Co2Fe3Sc [P6/mmm] was studied in r²SCAN, where its largest local moment equals 2.80 μB, its magnetization equals 1.52 T, its magnitude of the spin polarisation of the Fermi-level density of states equals 46 % and its ferromagnetic stabilization energy relative to the lowest competing magnetic order equals 131 meV per magnetic atom.
CaMn4C3 [P4/mmm] was studied in GGA-PBEsol, where its shear modulus μ equals 65 GPa and its Young's modulus (Y) equals 171 GPa.